CO on S's site in free-standing monolayer 1T-HfS2 was studied in r²SCAN+rVV10 (remark: the same atoms are lower as another defect; a lower bound, as the guest's own compounds aren't counted; not checked against measurements), where its formation energy when neutral (Hf-rich, with C from graphite and O from O2 gas) equals -1.06 eV and its formation energy when neutral (S-rich, with C from graphite and O from O2 gas) equals 1.54 eV. a single tungsten atom adsorbed on the Si-terminated (101) facet of C11b-structured WSi$_{2}$ (lowest-energy termination, no surface reconstruction) was studied in PBEsol + transition-state theory with r²SCAN vibrations (remark: the same calculation in r2SCAN missed its lab check on pure metals' adatoms; a lower path may exist; this ideal face wouldn't be stable in equilibrium), where its log10 of the defect's own diffusion coefficient in cm²/s at 300 °C (across [010]) equals -18.7. Within LC-ωPBE-D3(BJ)/SMD//B3LYP-D4, the aqueous cleavage of the Si-H bond of Si-H on the dimer of a nine-atom cage cut from Si(100) and capped with H (a cluster model of silicon) by HF with H3O⁺ (3 additional explicit water molecules, 1 M preassociated etchant, direct pathway without adduct formation) (remark: this method missed its lab check) is found to have a Gibbs energy barrier at 25 °C (largest rise from the reactants or any minimum reached first) of 145.4 kJ/mol and a log10 of the Eyring rate per bond in s⁻¹ (25 °C, 1 mol/L of preassociated etchant) of -12.7. GaAs (110) surface, bare before adsorption, with 17.7 × 10¹⁴ O atoms/cm² adsorbed (lateral cell area of 1.35 nm²) was studied in r²SCAN+rVV10 (remark: a rebuilt layer, which a real surface needn't reach), where its mean Bader charge before the modification (surface Ga bonded to 1 O of the added atoms) equals 0.73 e, its mean Bader charge after the modification (surface Ga bonded to 1 O of the added atoms) equals 1.09 e, its mean length of the intact back bonds to As before the modification (surface Ga bonded to 1 O of the added atoms) equals 2.459 Å and its mean length of the intact back bonds to As after the modification (surface Ga bonded to 1 O of the added atoms) equals 2.471 Å. O vacancy close to the Ge(001)/GeO$_{2}$ interface (5.1 Å into the amorphous GeO2 from interface 2, total charge 0, reaction: Ge-Ge + a free H atom → Ge• + H-Ge, or a bridge of H) was studied in RPBE (remark: one path at one site in one model; the start was held apart, and is no minimum; may include a change elsewhere in the stack; not checked against measurements), where its energy of the initial state relative to the neutral site alone and a free H atom equals 0.15 eV. Within HSE06 on r²SCAN geometries, an H atom (neighbours In at 1.91 Å (which has 4 O), In at 2.05 Å (5 O); nearest O at 2.70 and 2.85 Å) at an O vacancy holding one H (charge 0; as H on metal; the missing O was bonded to 3 In; nearest metals In at 1.9 Å, In at 2.3 Å, In at 2.8 Å, In at 3.1 Å and Ga at 3.1 Å) in amorphous InGaZnO_x (In/Ga/Zn molar ratio 4/1/1) (remark: a learned potential made the glass; the structure isn't a minimum in HSE06; this form is never the stable one in HSE06) is found to have a net s spin on the atom (in its PAW sphere) of 0.004 electrons. gaseous MnBr(CO)2 (name: bromodicarbonylmanganese) was studied in binary-encounter-Bethe (BEB) theory on G0W0 levels//ωB97X-D3(BJ) (remark: not checked against measurements), where its total electron-impact ionization cross section at 50 eV equals 13.1 Å², its total electron-impact ionization cross section at 70 eV equals 14.0 Å², its total electron-impact ionization cross section at 100 eV equals 14.0 Å², its total electron-impact ionization cross section at 200 eV equals 11.6 Å², its total electron-impact ionization cross section at 500 eV equals 7.20 Å² and its total electron-impact ionization cross section at 1000 eV equals 4.47 Å². Within transition-state theory with Eckart tunneling on r²SCAN-D4//ωB97X-D3(BJ), the protonolysis reaction TaCl$_{5}$(g) + PH$_{3}$(g) → Ta(PH$_{2}$)Cl$_{4}$(g) + HCl(g) (remark: the same calculation in ωB97M-V missed its lab check on rates) is found to have a log10 of the rate constant in cm³ molecule⁻¹ s⁻¹ (100 °C, high-pressure limit) of -25.4, a log10 of the rate constant in cm³ molecule⁻¹ s⁻¹ (200 °C, high-pressure limit) of -22.8, a log10 of the rate constant in cm³ molecule⁻¹ s⁻¹ (300 °C, high-pressure limit) of -21.1 and a log10 of the rate constant in cm³ molecule⁻¹ s⁻¹ (400 °C, high-pressure limit) of -19.8. A Ga atom (bonded to 4 O at 1.81 to 1.87 Å) in amorphous Ga-Zn-O with Ga:Zn = 5:1 (defect-free, melt-quenched sample 8) was studied in LAK on r²SCAN geometries (remark: such values missed their lab check; a learned potential made the glass), where its quadrupole coupling C_Q of ⁷¹Ga equals 12.2 MHz. Within LC-ωPBE-D3(BJ)/SMD//B3LYP-D4, aqueous-phase scission of the tungsten–oxygen bond in WO$_{2}$(OH)-OWO$_{2}$OH (a molecular model for WO$_{3}$) by NH$_{3}$ (3 additional explicit H₂O, etchant at 1 mol L⁻¹, path starting with binding of the new group at the metal center) (remark: this method missed its lab check; the change with temperature is unreliable; the metal has fewer neighbors than in many solids, so may react far more easily than its film; the metal may hold too few waters; ωB97M-V's barriers on metals are below measured ones; forms with a further bridge, which can be much lower, were left out) is found to have a log10 of the Eyring rate per bond in s⁻¹ (80 °C, 1 mol/L of etchant) of 4.3. Within TASK, a vacant O site with NH introduced, near the interface of amorphous Al$_{2}$O$_{3}$ on amorphous InGaZnO$_{4}$ (6.4 angstroms inside the InGaZnO$_{4}$ (amorphous) from interface 1) (remark: one site in one model; a metastable level in HSE06; the passivant doesn't stay bonded at the defect; includes a wider rearrangement of the stack; an unsure charge correction; its depth differs with its charge; the same calculation in HSE06 missed its lab check) is found to have a transition level above valence band of amorphous InGaZnO4 (+3/+2) of 1.46 eV. The O atom (of those within 4 Å) whose 1s level changes most at an O vacancy holding one H (charge -1; with two electrons trapped on metals) in a-In$_{2}$O$_{3}$ was studied in r²SCAN ΔSCF (remark: not checked against measurements; a learned potential made the glass; without the cell's charged background, about 0.2 eV higher per unit of positive charge; most sites may ionize in a larger cell; some sites aren't minima in HSE06; some sites include a lasting rearrangement of the glass; most sites are probably less stable than at charge +1), where its core-level O 1s binding-energy shift (relative to its element's mean in the defect-free film, mean over 9 sites) equals -0.37 eV, its core-level O 1s binding-energy shift (relative to its element's mean in the defect-free film, lowest of 9 sites) equals -1.20 eV, its core-level O 1s binding-energy shift (relative to its element's mean in the defect-free film, highest of 9 sites) equals 0.43 eV, its core-level O 1s binding-energy shift (relative to its element's mean in the defect-free film, mean over the 5 sites where it's bonded to 3 In) equals -0.57 eV and its core-level O 1s binding-energy shift (relative to its element's mean in the defect-free film, mean over the 4 sites where it's bonded to 4 In) equals -0.13 eV. An O atom (neighbours Ga at 1.83 Å (which has 4 O), Ga at 1.99 Å (5 O), Zn at 2.09 Å (4 O); 3.23 Å from the defect) at an O vacancy (charge 0; the missing O was bonded to 2 Ga and 1 Zn; nearest metals Zn at 1.3 Å, Ga at 1.5 Å, Ga at 2.9 Å, Ga at 3.2 Å and Ga at 3.3 Å) in amorphous InGaZnO_x (In/Ga/Zn molar ratio 1/4/1) (1 eV broadening, energies calibrated against the measured ZnO peak) was studied in r²SCAN with half a core hole (remark: such values missed their lab check; a learned potential made the glass), where its onset of the O K-edge absorption (where the cross-section reaches 0.25 Mb) equals 531.98 eV, its centroid of the O K-edge absorption (over 528 to 548 eV) equals 538.75 eV, its peak energy of the O K-edge absorption (1st of 4 peaks) equals 534.0 eV, its peak energy of the O K-edge absorption (2nd of 4 peaks) equals 538.4 eV, its peak energy of the O K-edge absorption (3rd of 4 peaks) equals 540.3 eV and its peak energy of the O K-edge absorption (4th of 4 peaks) equals 544.0 eV. BP (F-43m) at 3.12% O occupancy of the P site (1.3×10²¹ O atoms per cm³) (without spin-orbit coupling, r2SCAN cell size and shape kept as before doping, periodically spaced neutral dopants, local point group 3m) was studied in HSE06 on r²SCAN geometries (remark: not checked against measurements), where its computed mean energy of the majority-spin impurity band in the gap (above the valence band edge) equals 0.76 eV, its computed bottom of the majority-spin impurity band in the gap (above the valence band edge) equals 0.62 eV, its computed top of the majority-spin impurity band in the gap (above the valence band edge) equals 0.81 eV, its filling of the majority-spin impurity band in the gap equals 100 %, its share on O of the majority-spin impurity band in the gap equals 6 % and its share on O's neighbors of the majority-spin impurity band in the gap equals 43 %. Mn on Ga's site next to interstitial H in wurtzite GaN (P63mc) (charge 0, spin 5/2, about C3v symmetry, nucleus: N with 1 H at 1.01 Å and 3 Ga at 1.95 Å, 2.92 Å from the atom with the most spin) was studied in r²SCAN on HSE06 geometries, where its quadrupole coupling eQVzz/h of ¹⁴N equals 1.74 MHz and its net spin on the atom (in its Voronoi cell) equals 0.052 electrons. Diffusion of interstitial N in cassiterite (SnO$_{2}$) (path: the lowest for long-range travel along one line, charge +3) was studied in HSE06 hybrid DFT (remark: not checked against measurements), where its migration barrier equals 0.68 eV, its migration volume (positive if pressure raises the barrier) equals -2.9 Å³, its slope of the migration barrier with tensile biaxial strain in the (001) plane equals 37 meV/%, its slope of the migration barrier with tensile strain under uniaxial stress along [100] (minimum over orientations) equals -9 meV/% and its slope of the migration barrier with tensile strain under uniaxial stress along [100] (maximum over orientations) equals 24 meV/%.